When tetragonal Ti₂CuAl in No. 123 (+1.8% shear strain between [001] and [110]) is calculated with SevenNet-0 (machine-learned potential), the ΔE vs. the undeformed cell is 0.739 meV per atom and the shear stress component is 0.864 GPa. When monoclinic AgAsO₃ in No. 15 (+1.8% shear strain between [100] and [010]) is calculated with PBE+D4 (remark: doubtful: it includes the strain energy of another functional's geometry), the ΔE vs. the undeformed cell is 0.028 meV per atom. When tetragonal HfZrO₄ (hafnium zirconate) in No. 115 (-2.25% biaxial strain in the (001) plane) is calculated with DFT (PBE), the ΔE vs. the undeformed cell is 21.09 meV per atom and the average in-plane stress (tensile positive) is -13.21 GPa. When orthorhombic Co₃Ni₃Cu₂ in No. 25 (+1% biaxial strain in the (100) plane) is calculated with EAM (force field), the ΔE vs. the undeformed cell is 2.136 meV per atom and the average in-plane stress (tensile positive) is 2.954 GPa. We ran PET-MAD-S 1.6 (machine-learned potential) on monoclinic InScAl₂O₆ in No. 14 (+1% biaxial strain in the (001) plane) and found that its ΔE vs. the undeformed cell is 1.958 meV per atom and its average in-plane stress (tensile positive) is 2.799 GPa. We ran DFT (PBE) on orthorhombic HfSnO₄ in No. 65 (-0.8% biaxial strain in the (100) plane) and found that its ΔE vs. the undeformed cell is 2.784 meV per atom and its average in-plane stress (tensile positive) is -4.157 GPa. When beta-trigermanium tetranitride (+1.2% biaxial strain in the (0001) plane) is calculated with DFT (PBE), the ΔE vs. the undeformed cell is 4.323 meV per atom and the average in-plane stress (tensile positive) is 4.412 GPa. When MnP-type CrP in Pnma (-4.5% biaxial strain in the (100) plane) is calculated with PET-OMat-S (machine-learned potential), the ΔE vs. the undeformed cell is 53.64 meV per atom and the average in-plane stress (tensile positive) is -16.71 GPa. When orthorhombic Ga₄AlP₅ in No. 44 (-3.6% biaxial strain in the (001) plane, other dimensions held) is calculated with PET-OMat-S (machine-learned potential), the ΔE vs. the undeformed cell is 32.15 meV per atom and the average in-plane stress (tensile positive) is -7.408 GPa. We ran vdW-DF on a 2D slab of Hf₂TiS₆ (+0.5% biaxial strain in its plane) and found that its ΔE vs. the undeformed cell is 0.583 meV per atom and its mean in-plane stress (σxx + σyy)/2 (negative in compression) is 0.479 N/m. We ran DFT (PBEsol) on tetragonal Pb₂TiNbO₆ in No. 123 (+3% shear strain between [100] and [001]) (remark: doubtful: the k-mesh, or the interpolation on it, may be too coarse) and found that its ΔE vs. the undeformed cell is 1.822 meV per atom and its shear stress component is 1.703 GPa. We ran non-SCC DFTB (tight binding) on cubic SiO₂ (silicon(IV) oxide) in No. 198 (+2.4% uniaxial strain along [110], other dimensions held) and found that its ΔE vs. the undeformed cell is -2.617 meV per atom and its longitudinal stress in uniaxial tension (+) or compression (−) is 1.645 GPa.